DFT results

Ag(C4H6N2S)(NO3) (P21/c, no. 14)
functional: derived from HSE06, and from the study of self-trapping (r2SCAN+rVV10, with the carrier's self-interaction removed), with any spin-orbit correction
calculated Eg (incl. any SOC shift) − STH level depth: 2.28 eV

α-boric oxide
functional: derived from HSE06, and from the study of self-trapping (r2SCAN, with the carrier's self-interaction removed), with any spin-orbit correction
calculated Eg (incl. any SOC shift) − STH level depth: 6.24 eV

GaTaO4 (gallium orthotantalate) (C2/m, no. 12)
functional: derived from HSE06, and from the study of self-trapping (r2SCAN, with the carrier's self-interaction removed), with any spin-orbit correction
calculated Eg (incl. any SOC shift) − STH level depth: 3.73 eV

Cs2Sn2O3 (Pnma, no. 62)
functional: derived from HSE06, and from the study of self-trapping (r2SCAN, with the carrier's self-interaction removed), with any spin-orbit correction
calculated Eg (incl. any SOC shift) − STH level depth: 2.24 eV

hexagonal YGaO3 (P63cm)
functional: derived from HSE06, and from the study of self-trapping (r2SCAN, with the carrier's self-interaction removed), with any spin-orbit correction
calculated Eg (incl. any SOC shift) − STH level depth: 2.29 eV

Zn2AlO2N (P63mc)
functional: derived from HSE06, and from the study of self-trapping (r2SCAN, with the carrier's self-interaction removed), with any spin-orbit correction
calculated Eg (incl. any SOC shift) − STH level depth: 2.35 eV

Ba3OTe2 (Pnma, no. 62)
functional: derived from HSE06, and from the study of self-trapping (r2SCAN+rVV10, with the carrier's self-interaction removed), with any spin-orbit correction
calculated Eg (incl. any SOC shift) − STH level depth: 1.82 eV

orthorhombic perovskite strontium zirconium oxide (Pnma, no. 62)
functional: derived from HSE06, and from the study of self-trapping (r2SCAN, with the carrier's self-interaction removed), with any spin-orbit correction
calculated Eg (incl. any SOC shift) − STH level depth: 3.69 eV

In2TeS5 (P1, no. 1)
functional: derived from HSE06, and from the study of self-trapping (r2SCAN+rVV10, with the carrier's self-interaction removed), with any spin-orbit correction
calculated Eg (incl. any SOC shift) − STH level depth: 1.67 eV

BaZn(SeO3)2 (P21/c, no. 14)
functional: derived from HSE06, and from the study of self-trapping (r2SCAN+rVV10, with the carrier's self-interaction removed), with any spin-orbit correction
calculated Eg (incl. any SOC shift) − STH level depth: 3.39 eV

CaBiTaO5 (P1)
functional: derived from HSE06, and from the study of self-trapping (r2SCAN, with the carrier's self-interaction removed), with any spin-orbit correction
calculated Eg (incl. any SOC shift) − STH level depth: 2.51 eV

wurtz-stannite Li2CdSnS4
functional: derived from HSE06, and from the study of self-trapping (r2SCAN, with the carrier's self-interaction removed), with any spin-orbit correction
calculated Eg (incl. any SOC shift) − STH level depth: 2.27 eV